First-principles data

| Compound | Symmetry | System | Theory | Result |
|---|---|---|---|---|
| Al$_5$PtNi$_2$ | No. 139 | - | PBEsol+DMFT | largest screened d-shell local moment in the paramagnetic phase 0.000 μ_B; max. d-shell μ$_{inst}$ 0.935 μ_B; quasi-particle mass in units of the bare band mass 1.057 |
| MnCr6Al6 | Immm | on the lattice of MnCr6Ga6 | PBEsol+DMFT | largest screened d-shell local moment in the paramagnetic phase 3.396 μ_B; max. d-shell μ$_{inst}$ 3.588 μ_B |
| HfZrMo2N4 | P3m1 | - | PBEsol+DMFT | largest screened d-shell local moment in the paramagnetic phase 0.158 μ_B; max. d-shell μ$_{inst}$ 1.785 μ_B; quasi-particle mass in units of the bare band mass 1.129 |
| NiCo | No. 51 | at 9 gigapascals | PBEsol+DMFT | largest screened d-shell local moment in the paramagnetic phase 0.930 μ_B; max. d-shell μ$_{inst}$ 1.634 μ_B; quasi-particle mass in units of the bare band mass 2.290 |
| Na$_2$NiCl$_5$ | No. 107 | - | PBEsol+DMFT | largest screened d-shell local moment in the paramagnetic phase 1.023 μ_B; max. d-shell μ$_{inst}$ 1.395 μ_B |
| Co$_2$Pt$_2$Cu$_3$ | No. 12 | (001) plane strained biaxially by +0.75% | PBEsol+DMFT | largest screened d-shell local moment in the paramagnetic phase 1.387 μ_B; max. d-shell μ$_{inst}$ 1.785 μ_B; quasi-particle mass in units of the bare band mass 4.347 |
| TiNiCo$_2$ | No. 123 | at 7.5 gigapascals | PBEsol+DMFT | largest screened d-shell local moment in the paramagnetic phase 0.329 μ_B; max. d-shell μ$_{inst}$ 1.615 μ_B; quasi-particle mass in units of the bare band mass 1.591 |
| Fe$_6$In$_2$N | No. 123 | - | PBEsol+DMFT | largest screened d-shell local moment in the paramagnetic phase 2.037 μ_B; max. d-shell μ$_{inst}$ 2.445 μ_B |